Simulation summary

- Mg3MoN4 (P-1): DFT (r2SCAN) formation energy per atom -0.69 eV atom⁻¹